Simulation summary

According to r2SCAN with HSE06 band edges, an O substitutional on N in triclinic Sr5Mo2N7 in P-1 (Wyckoff site 2i, x = 0.47, y = 0.35, z = 0.42) (remark: further charges may be stable) has a zero-phonon energy for hole capture at a centre of charge 0 of 1.53 eV, a reorganization energy for hole capture by the q = 0 defect of 0.64 eV, a mean energy of the phonons coupled to hole capture by a centre of charge 0 of 70 meV, a lower-bound estimate of the Huang–Rhys parameter S for hole trapping in charge state 0 of 9.2, a ΔEb (classical, nonradiative hole capture, q = 0) of 0.30 eV and a free-to-bound emission peak (radiative hole capture, initial q = 0) of 0.88 eV.